First-principles data

Crystal	Symmetry	System	Functional	Remark	Result
Ni(EtCp)2 adsorbed on Ni/Si-terminated NiSi(111)	-	-	detailed balance with unit sticking on optB88-vdW//rev-vdW-DF2	the same calculation in rev-vdW-DF2 missed its lab check on binding energies	desorption rate constant at 200 °C, log10(k/s⁻¹) -2.4; desorption rate constant at 300 °C, log10(k/s⁻¹) 1.6; desorption rate constant at 400 °C, log10(k/s⁻¹) 4.3
α-quartz GeO2	P3121	vacancy of O next to interstitial H, charge 0, spin 1/2, about C1 symmetry, nucleus: Ge with 3 O at 1.78 to 2.17 Å, 2.78 Å from the atom with the most spin	DD-PBE0 on HSE06 geometries	this charge is never the stable one	CQ(⁷³Ge) -106 MHz; local spin population from Voronoi analysis 0.205 electrons
a-SiO2 (4.1 OH/nm²)	-	I atom (bonded to Ti; accepting an H bond from O; one of 2 alike) of intact adsorbed TiI4, coverage 0.69 × 10¹⁴ cm⁻²	HSE06 ΔSCF on r²SCAN+rVV10 geometries	its lab check passed, but had no case like this; one small patch, and a learned potential made the glass; the surface is metastable, as it has a lower form	I 3d5/2 binding energy (referenced to the vacuum level of the adsorbate-free surface, calibrated to one measured line) 624.81 eV
gaseous tBuSH	-	name: tert-butanethiol	CCSD(T)//ωB97X-D3(BJ)	-	IE_v 9.10 eV; adiabatic ionization energy (AIE) 8.98 eV
surface-bound NH3 on the (111) facet of rhodium	-	1.01 nm² surface supercell	r²SCAN+rVV10//rev-vdW-DF2	the slab's lower magnetic state isn't used	mean energy of adsorption per adsorbed species at 1.0 nm⁻² (more negative = stronger binding, zero = unbound) -1.26 eV; mean energy of adsorption per adsorbed species at 2.0 nm⁻² (more negative = stronger binding, zero = unbound) -1.17 eV; mean energy of adsorption per adsorbed species at 3.0 nm⁻² (more negative = stronger binding, zero = unbound) -1.10 eV; mean energy of adsorption per adsorbed species at 4.0 nm⁻² (more negative = stronger binding, zero = unbound) -1.04 eV; mean energy of adsorption per adsorbed species at 5.0 nm⁻² (more negative = stronger binding, zero = unbound) -0.90 eV; mean energy of adsorption per adsorbed species at 6.0 nm⁻² (more negative = stronger binding, zero = unbound) -0.82 eV
rock salt AlN with Zn on 12.5% of the cation sites and Si on 12.5% of the cation sites	-	stress-free, one quasi-random Al36Zn6Si6N48 cell	HSE06 on r²SCAN+rVV10 geometries	not checked against measurements	valence band offset relative to the wurtzite phase (anion-aligned) 0.35 eV; CBM relative to wurtzite CBM (aligned at the anions) 0.54 eV
Ge (Fd-3m) doped with 0.781 at.% substitutional Sb (3.4×10²⁰ cm⁻³)	-	regularly spaced neutral dopants, constrained to the pristine r2SCAN cell, no SO coupling, CBM assigned to the L point	r2SCAN meta-GGA	not checked against measurements	free-electron count per dopant 1
pair of neutral Rh and La atoms in vacuum	-	lowest electronic state found, relative to the separated-atom limit	scalar-relativistic PBE0	not checked against measurements	interaction potential at an internuclear distance of 1.4 Å 30.13 eV; interaction potential at an internuclear distance of 1.5 Å 15.51 eV; interaction potential at an internuclear distance of 1.6 Å 6.396 eV; interaction potential at an internuclear distance of 1.8 Å -2.505 eV; interaction potential at an internuclear distance of 2 Å -5.237 eV
[ZnF(H2O)5]⁺ + F⁻ ⇌ [ZnF2(H2O)4] + H2O in water	-	-	ωB97M-V/SMD//B3LYP-D4 with 12 explicit outer waters plus a DLPNO-CCSD(T) correction found without them	the same calculation in ωB97M-V/SMD missed its lab check; the method's mean absolute error on like measurements is 2.3 log units	log stability constant (log₁₀ K) at 25 °C 1.3
one Sb atom on free-standing monolayer 1H-MoS2 with two S vacancies, one in each face and as close as they can be	-	-	RPBE on r²SCAN+rVV10 geometries	not checked against measurements	trans-sheet penetration energy barrier measured from the as-landed position 4.04 eV
reaction Si(CH3)3(OC(CF3)(CHC(CF3)(O)))* → hfac* + Si(CH3)3* on Cu(111)	-	hfac: hexafluoroacetylacetonate	harmonic transition-state theory on RPBE//rev-vdW-DF2	the reactant is unbound in this method, so this means little	log10 of the rate constant of the forward reaction in s⁻¹ at 200 °C -3.9; log10 of the rate constant of the forward reaction in s⁻¹ at 300 °C -0.9; log10 of the rate constant of the forward reaction in s⁻¹ at 400 °C 1.2
non-crystalline Na2Si2O5	-	reaction Na-O + H2O → Na-OH + H-O of one molecule with one Na-O bond, at the bond with the lowest TS energy found	r²SCAN+rVV10	barely checked against measurements; a learned potential made the glass; probably about 0.2 eV too low, to judge by coupled cluster on molecules; the search is unsure in glasses with a metal; not counting bonds whose product is barely a minimum	energy barrier relative to the most stable pre-reaction complex at the bond 0.53 eV
amorphous InGaZnO4 with 6.9 OH per nm²	-	band of the torsion of OH bonded to Ga (mixed with the bend of OH bonded to two Zn; 2 modes per cell), 1.2 nm² cell	r²SCAN+rVV10	such values missed their lab check in r2SCAN+rVV10; one small patch, and a learned potential made the glass	mean harmonic wavenumber weighted by IR intensity 518 cm-1; harmonic wavenumber after deuteration (H → D) 397 cm-1
substrate-free Hf0.5Zr0.5O2 film 6 cation layers thick, cut parallel to the (100) plane of the monoclinic P21/c crystal	-	alternating Hf and Zr planes, 1 × (2 N substituted for 3 O) per 27 Å² cell on each surface	HSE06 on r²SCAN+rVV10 geometries	not checked against measurements; the k-mesh can miss a band edge	EA (bulk band edge, mean of both faces) 1.19 eV
otherwise H-covered Si(001)-2×1	-	band of the bend of GeH bonded to Ge and two Si (2 modes per cell) at the reacting site after the step SiH4(g) → SiH3* + H* (at the two atoms of one dimer (bare Ge and bare Ge)), 2.4 nm² cell	rev-vdW-DF2	not checked against measurements; the product may have lower forms	infrared intensity I⊥ (per cell, field perpendicular to the surface plane) 0.2 km/mol
the reaction CH3C* → CH3* + C* on Si-terminated tetragonal MoSi2(112)	-	-	rev-vdW-DF2	-	carbon–carbon distance in the transition structure (bond being broken) 2.11 Å; magnitude of the imaginary frequency at the transition state in the rigid-slab approximation 451 cm-1; total net Bader charge of the adsorbed species in the TS geometry -1.92 e; ΔZPE‡ (forward) -0.11 eV